Computed values

- SrPd3Se4 [#223]: r2SCAN shear modulus 28.1 GPa, Young's modulus 75.9 GPa, Poisson ratio 0.35, density 6.79 g/cm³, hydrostatic bulk modulus 83.8 GPa, universal anisotropy index 0.01
- YPtAgAu [F-43m], 197Au Mössbauer spectrum: r2SCAN quadrupole splitting (Au) 0.00 mm/s
- ordered ScGa0.5Al0.5 [#123]: r2SCAN mean Bader charge (Sc) 1.32 e, mean Bader charge (Ga) -1.41 e, mean Bader charge (Al) -1.24 e
- Hg2SnCl2 [#166], Sn-119 Mossbauer data: r2SCAN+rVV10 isomer shift against CaSnO3 or SnO2 (Sn) 4.39 mm/s, quadrupole splitting (Sn) -0.27 mm/s, field gradient Vzz (Sn) 3.26 ×10²¹ V/m², field gradient's asymmetry (Sn) 0.00